| formula | space group | system | theory | result |
|---|---|---|---|---|
| In4Hf2WO12 | P1 | - | r2SCAN | ΔHf -2.43 eV per atom |
| BaCrS2 | P4/nmm | - | r2SCAN+SOC | net spin moment 1.00 μ_B/atom |
| rhombohedral PtP | No. 166 | - | PET-MAD-S 1.6 (machine-learned potential) | cell volume per atom 16.5 A^3/atom |
| rhombohedral Hf₂Nb₂WC₅ | No. 160 | pressure: 6 GPa | r2SCAN | D(E) averaged from about 0.4 eV below to about 0.4 eV above EF 0.272 states/eV per atom |